First-principles data

Task: estimate the rev-vdW-DF2 result for the band of the C-C stretch of CH3 bonded to C (mixed with the N-C stretch of CH2 bonded to C and N; rock of CH3 bonded to C; the lower in wavenumber of 2 such; one mode per cell) at the reacting site before the step O-Hf(NEtMe)(OH)2* + H2O → O-Hf(OH)3* + HNEtMe (earlier: Hf(NEtMe)4 binds at O-H and loses NEtMe as HNEtMe, then H2O replaces the grafted group's NEtMe with OH, releasing HNEtMe (twice)) on α-cristobalite SiO2(101) surface with 4.9 single silanol groups per nm² (1.6 nm² supercell) (remark: such values missed their lab check in r2SCAN+rVV10).
Answer: ν̃_harm 879 cm-1